Computed values

[HSE06] HfZrO4 [Pc], Si on Hf's site next to W on Hf's site, polar orthorhombic phase, Hf and Zr in alternate (001) planes, charge -1, spin 3/2, about C1 symmetry, nucleus: W with 6 O at 2.06 to 2.18 Å, part of the defect and with the most spin (remark: transition-metal guests' couplings missed their lab check; the orbital term is left out, and may be large; the isotropic part lacks core polarization; in a test radical the isotropic part was over 25% off the all-electron value): axial ¹⁸³W hyperfine coupling b (A∥ = a + 2b) = 2.54 MHz
[HSE06] monoclinic HfO2 [P21/c], Al on Hf's site next to W on Hf's site, charge 0, spin 1/2, about C1 symmetry, nucleus: W with 7 O at 1.93 to 2.20 Å, part of the defect and with the most spin (remark: transition-metal guests' couplings missed their lab check; the orbital term is left out, and may be large; the isotropic part lacks core polarization; in a test radical the isotropic part was over 25% off the all-electron value): axial ¹⁸³W hyperfine coupling b (A∥ = a + 2b) = 36.8 MHz